First-principles data

compound	symmetry	functional	bulk modulus B0 [GPa]
KSc8Se6S6	P-3m1	r²SCAN	25
Ir8Si	Cmmm	r²SCAN	335
Cu13O7	#12	r2SCAN+U+rVV10	102
Lu2Ta2W3Re2	#139	r2SCAN+rVV10	150
SiH2S	#38	r2SCAN+rVV10	17
Tm2Rh3Ge	#166	r²SCAN	156
Te2S	#5	r2SCAN+rVV10	22
YPd6O8	#225	r²SCAN	157
NiTe3	P-3m1	r2SCAN+rVV10	53
Rb3Nd3SeS5	#173	r²SCAN	40
Ba2CaO2Br2	#139	r²SCAN	47
L12 PtAu3	-	r²SCAN	179